Simulation summary

| Compound | System | Theory | Remark | Mean energy of the majority-spin In s level in the conduction band (above the valence band edge) [eV] | Bottom of the majority-spin In s level in the conduction band (above the valence band edge) [eV] | Top of the majority-spin In s level in the conduction band (above the valence band edge) [eV] | Filling of the majority-spin In s level in the conduction band [%] | Share on In of the majority-spin In s level in the conduction band [%] |
|---|---|---|---|---|---|---|---|---|
| bulk ZnSe (F-43m) in which 3.12% of the zinc sites are occupied by indium (impurity density 6.9×10²⁰ cm⁻³) | periodic dopants in the neutral charge state, lattice vectors of the r2SCAN-relaxed undoped host, spin-orbit effects omitted | r2SCAN | not checked against measurements; its carriers are neither clearly free nor bound | 2.31 | 2.11 | 2.38 | 82 | 39 |